Calculated properties

formula & space group & functional & volume-normalised absorption cross-section of a small spherical particle in water over 400–700 nm [μm²/μm³] & volume-normalised absorption cross-section of a small spherical particle in water over 700–1350 nm [μm²/μm³] \\
\hline
MgNi2P2 & I4/mmm & r2SCAN & 14 & 9.7 \\
CuLa2Pt4Sb3 & P-4m2 & r2SCAN & 16 & 7.2 \\
BaRh3Zn2 & P6/mmm & r2SCAN & 23 & 4.4 \\
RuBr3 & P63/mcm & r2SCAN+rVV10 & 12 & 6.1 \\
BaMg4Ga2 & Cmmm & r2SCAN & 16 & 5.4 \\
Hf3Te4 & P63/m & r2SCAN+rVV10 & 16 & 11 \\
NTiZnZr & Cmcm & r2SCAN & 16 & 5.2 \\
PtSr2 & C2/m & r2SCAN+rVV10 & 31 & 9.0 \\
GePrSi & Imma & r2SCAN & 16 & 4.3 \\
AuNbPt & Cmcm & r2SCAN & 13 & 3.8 \\
GdMn12 & Imm2 & r2SCAN & 14 & 4.7 \\
Hf7Co2Sn2 & Imm2 & r2SCAN & 14 & 4.9 \\
SrRhZnIn & R3m & r2SCAN & 23 & 4.8 \\
CsPdTe & C2/m & r2SCAN+rVV10 & 9.4 & 11 \\
OP4Sc5 & I4 & r2SCAN & 12 & 7.3 \\
ordered ZrSn0.5Ge0.5Te & P-4m2 & r2SCAN & 9.7 & 3.5 \\
LaRuIrP2 & I-4m2 & r2SCAN & 15 & 7.4 \\
Cu2PdTi2 & P4/nmm & r2SCAN & 13 & 4.9 \\
La4RhIrAu2 & P2/m & r2SCAN & 18 & 5.2 \\
Zr2Au3Zn3 & R3m & r2SCAN & 14 & 5.3 \\
GaPd7Te2 & I4/mmm & r2SCAN & 19 & 3.8 \\
Ag2AsSnTe4 & P2/m & r2SCAN+rVV10 & 8.8 & 2.8 \\
GaSbTe2Y4 & P2/m & r2SCAN+rVV10 & 15 & 8.6 \\
F6GaMg & Fm-3m & r2SCAN & 0.74 & 8.6 \\
Ba2BiO6Pt & Fm-3m & r2SCAN & 12 & 18 \\
SrZn & P63/mmc & r2SCAN+rVV10 & 53 & 6.2 \\
Ag3Zn4 & P63/m & r2SCAN & 16 & 1.3 \\
ordered Ba0.5Sr0.5In & Fm-3m & r2SCAN & 30 & 7.6 \\
As2BaIn2 & P63/mmc & r2SCAN+rVV10 & 5.7 & 0.89 \\
Fe2Zn & P-3m1 & r2SCAN & 16 & 6.8 \\
IrMgPtSc & F-43m & r2SCAN & 28 & 3.3 \\
Ca2LaSe3 & Immm & r2SCAN+rVV10 & 5.1 & 25 \\